Relaxed structures from a DFT study of the reaction AsH3(g) + CH3* → AsH2* + CH4(g) (exchange with a surface group; the molecule's H atom bonds to the surface group's C atom, and the rest of the molecule stays on the surface) at a surface In atom on otherwise clean InP(110)

They can include metastable forms and reference structures, such as a clean host or a free molecule. Learned potentials proposed many of the starting structures, and made any amorphous part.

A slab (AsCH19In30P30), relaxed in r2SCAN+rVV10 with the first 24 atoms held:
81
Lattice="12.4857 0 0 0 11.7716 0 0 0 25" pbc="T T F"
H 0 1.01 6
H 4.162 1.01 6
H 8.324 1.01 6
H 0 6.896 6
H 4.162 6.896 6
H 8.324 6.896 6
H 2.081 3.589 6.261
H 6.243 3.589 6.261
H 10.405 3.589 6.261
H 2.081 9.475 6.261
H 6.243 9.475 6.261
H 10.405 9.475 6.261
In 0 0 7.429
In 4.162 0 7.429
In 8.324 0 7.429
P 2.081 4.414 7.429
P 6.243 4.414 7.429
P 10.405 4.414 7.429
In 0 5.886 7.429
In 4.162 5.886 7.429
In 8.324 5.886 7.429
P 2.081 10.3 7.429
P 6.243 10.3 7.429
P 10.405 10.3 7.429
P 4.164 1.386 9.536
P 8.322 1.395 9.527
P 12.484 1.39 9.533
In 2.083 2.858 9.464
In 6.241 2.869 9.479
In 10.402 2.867 9.482
P 0 7.279 9.529
P 4.162 7.266 9.544
P 8.322 7.273 9.538
In 2.088 8.746 9.478
In 6.238 8.745 9.475
In 10.402 8.747 9.474
P 2.084 4.326 11.553
P 6.241 4.307 11.59
P 10.397 4.308 11.598
In 4.176 5.799 11.621
In 8.317 5.795 11.597
In 12.473 5.786 11.574
P 2.085 10.183 11.599
P 6.254 10.182 11.592
P 10.395 10.194 11.584
In -0.001 11.662 11.572
In 4.172 11.659 11.577
In 8.319 11.686 11.576
P 8.303 1.424 13.642
In 2.1 2.83 13.62
P 12.484 7.296 13.63
P 4.176 1.376 13.668
P 12.48 1.403 13.651
P 4.171 7.216 13.72
P 8.316 7.256 13.703
In 2.122 8.724 13.738
In 6.214 8.727 13.731
In 10.388 8.748 13.721
In 6.216 2.923 13.764
In 10.4 2.883 13.752
In 4.161 11.251 15.324
In 8.286 11.305 15.285
In 12.468 11.273 15.285
In 8.308 5.348 15.372
In 12.354 5.591 15.47
P 2.148 4.446 15.602
In 4.391 5.835 15.892
P 10.374 10.061 15.935
P 6.252 4.104 15.999
P 10.406 4.121 15.998
P 2.053 10.037 15.959
P 6.245 10.021 15.963
H 1.991 3.556 16.696
H 3.577 7.912 17.494
C 4.222 7.054 17.684
As 0.099 7.215 17.794
H 11.93 8.566 17.834
H 5.213 7.414 17.96
H 1.424 7.555 18.412
H 3.818 6.453 18.501
H 11.925 6.62 19.012

A slab (AsCH19In30P30), relaxed in r2SCAN+rVV10 with the first 24 atoms held:
81
Lattice="12.4857 0 0 0 11.7716 0 0 0 25" pbc="T T F"
H 0 1.01 6
H 4.162 1.01 6
H 8.324 1.01 6
H 0 6.896 6
H 4.162 6.896 6
H 8.324 6.896 6
H 2.081 3.589 6.261
H 6.243 3.589 6.261
H 10.405 3.589 6.261
H 2.081 9.475 6.261
H 6.243 9.475 6.261
H 10.405 9.475 6.261
In 0 0 7.429
In 4.162 0 7.429
In 8.324 0 7.429
P 2.081 4.414 7.429
P 6.243 4.414 7.429
P 10.405 4.414 7.429
In 0 5.886 7.429
In 4.162 5.886 7.429
In 8.324 5.886 7.429
P 2.081 10.3 7.429
P 6.243 10.3 7.429
P 10.405 10.3 7.429
P 0 1.387 9.535
P 4.162 1.385 9.536
P 8.322 1.397 9.527
In 2.083 2.858 9.462
In 6.239 2.868 9.48
In 10.405 2.866 9.482
P 4.163 7.266 9.545
P 8.322 7.268 9.537
P 12.484 7.286 9.526
In 2.091 8.749 9.481
In 6.241 8.743 9.474
In 10.394 8.749 9.475
P 2.087 4.327 11.551
P 6.243 4.304 11.591
P 10.404 4.306 11.6
In 4.182 5.799 11.623
In 8.319 5.788 11.596
In 12.478 5.79 11.563
P 2.081 10.179 11.606
P 6.25 10.185 11.588
P 10.39 10.197 11.584
In 4.167 11.658 11.577
In 8.315 11.691 11.578
In 12.483 11.661 11.577
In 2.1 2.812 13.605
P 12.484 7.311 13.633
P 4.187 1.377 13.665
P 8.29 1.426 13.65
P 12.471 1.4 13.656
P 4.179 7.21 13.726
P 8.316 7.246 13.682
In 6.227 8.721 13.719
In 10.371 8.75 13.719
In 6.212 2.948 13.784
In 10.38 2.877 13.753
In 2.143 8.725 13.754
In 12.307 5.458 15.292
In 0.021 11.264 15.289
In 4.172 11.253 15.322
In 8.329 11.301 15.286
In 8.273 5.483 15.518
P 2.122 4.44 15.596
In 4.372 5.838 15.912
P 6.272 10.029 15.946
P 10.41 10.052 15.938
P 6.23 4.115 16.008
P 10.367 4.123 16.007
P 2.085 10.027 15.977
H 1.919 3.54 16.673
H 4.607 7.993 17.59
C 4.048 7.061 17.681
As 8.161 7.17 17.834
H 2.988 7.3 17.766
H 8.856 8.494 17.975
H 6.829 7.546 18.413
H 4.372 6.518 18.569
H 8.726 6.508 19.064

A slab (AsCH19In30P30), relaxed in r2SCAN+rVV10 with the first 24 atoms held:
81
Lattice="12.4857 0 0 0 11.7716 0 0 0 25" pbc="T T F"
H 0 1.01 6
H 4.162 1.01 6
H 8.324 1.01 6
H 0 6.896 6
H 4.162 6.896 6
H 8.324 6.896 6
H 2.081 3.589 6.261
H 6.243 3.589 6.261
H 10.405 3.589 6.261
H 2.081 9.475 6.261
H 6.243 9.475 6.261
H 10.405 9.475 6.261
In 0 0 7.429
In 4.162 0 7.429
In 8.324 0 7.429
P 2.081 4.414 7.429
P 6.243 4.414 7.429
P 10.405 4.414 7.429
In 0 5.886 7.429
In 4.162 5.886 7.429
In 8.324 5.886 7.429
P 2.081 10.3 7.429
P 6.243 10.3 7.429
P 10.405 10.3 7.429
P 0 1.385 9.537
P 4.163 1.382 9.536
P 8.322 1.395 9.53
In 2.085 2.855 9.462
In 6.238 2.865 9.477
In 10.405 2.864 9.479
P 4.163 7.266 9.545
P 8.323 7.274 9.535
P 12.484 7.288 9.523
In 6.238 8.746 9.477
In 2.092 8.751 9.483
In 10.397 8.753 9.476
P 2.085 4.329 11.547
P 6.244 4.311 11.582
P 10.404 4.306 11.596
In 4.177 5.804 11.625
In 8.321 5.793 11.589
In 12.478 5.795 11.56
P 2.083 10.176 11.609
P 6.251 10.178 11.594
P 10.391 10.195 11.587
In 0.001 11.657 11.58
In 4.168 11.653 11.579
In 8.313 11.685 11.58
P 4.179 1.377 13.645
In 2.104 2.82 13.604
P 0.009 7.322 13.624
P 8.289 1.41 13.659
P 12.484 1.389 13.664
In 10.39 2.844 13.726
In 6.203 2.926 13.749
P 4.171 7.216 13.729
P 8.309 7.255 13.691
In 6.209 8.741 13.744
In 10.379 8.749 13.726
In 2.15 8.757 13.781
In 12.307 5.469 15.272
In 0.002 11.252 15.308
In 8.318 11.274 15.298
In 8.294 5.355 15.356
In 4.178 11.38 15.454
P 2.12 4.447 15.601
In 4.377 5.857 15.909
P 6.234 4.113 15.989
P 10.383 4.102 15.99
P 6.254 10.026 15.957
P 10.398 10.03 15.951
P 2.088 10.057 15.986
H 1.89 3.548 16.673
H 3.273 7.684 17.62
C 4.127 7.015 17.723
As 4.499 1.234 17.831
H 5.026 7.608 17.896
H 3.88 2.551 18.216
H 5.901 1.559 18.254
H 3.969 6.339 18.564
H 4.101 0.48 19.075

A slab (AsH15In30P30), relaxed in r2SCAN+rVV10 with the first 24 atoms held:
76
Lattice="12.4857 0 0 0 11.7716 0 0 0 25" pbc="T T F"
H 0 1.01 6
H 4.162 1.01 6
H 8.324 1.01 6
H 0 6.896 6
H 4.162 6.896 6
H 8.324 6.896 6
H 2.081 3.589 6.261
H 6.243 3.589 6.261
H 10.405 3.589 6.261
H 2.081 9.475 6.261
H 6.243 9.475 6.261
H 10.405 9.475 6.261
In 0 0 7.429
In 4.162 0 7.429
In 8.324 0 7.429
P 2.081 4.414 7.429
P 6.243 4.414 7.429
P 10.405 4.414 7.429
In 0 5.886 7.429
In 4.162 5.886 7.429
In 8.324 5.886 7.429
P 2.081 10.3 7.429
P 6.243 10.3 7.429
P 10.405 10.3 7.429
P 0 1.385 9.537
P 4.163 1.386 9.537
P 8.325 1.396 9.527
In 2.08 2.856 9.461
In 6.242 2.865 9.48
In 10.408 2.867 9.479
P 0.001 7.265 9.546
P 4.162 7.287 9.525
P 8.325 7.273 9.536
In 2.07 8.75 9.48
In 10.411 8.745 9.476
In 6.25 8.751 9.476
P 2.077 4.326 11.55
P 6.244 4.308 11.594
P 10.403 4.307 11.588
In 4.169 5.794 11.562
In 8.329 5.792 11.591
In 12.468 5.799 11.624
P 2.078 10.177 11.605
P 6.26 10.196 11.583
P 10.397 10.181 11.592
In 4.164 11.655 11.577
In 8.335 11.689 11.578
In 12.477 11.658 11.579
P 8.354 1.423 13.65
In 2.07 2.809 13.601
P 4.162 7.314 13.631
P 4.17 1.382 13.66
P 12.465 1.384 13.663
In 6.254 2.857 13.731
P 12.47 7.218 13.724
P 8.33 7.258 13.691
In 10.425 8.736 13.74
In 6.266 8.761 13.729
In 10.435 2.938 13.774
In 2.021 8.734 13.76
In 4.339 5.464 15.293
In 4.153 11.246 15.307
In 8.316 11.3 15.295
In 12.472 11.262 15.327
In 8.363 5.366 15.369
P 2.043 4.432 15.582
In 12.292 5.848 15.904
P 6.273 4.104 15.995
P 10.418 4.127 16.012
P 2.07 10.028 15.98
P 6.249 10.035 15.954
P 10.377 10.043 15.955
H 2.235 3.543 16.67
H 11.784 8.22 17.757
As 0.359 7.185 18.089
H 11.833 6.335 18.846
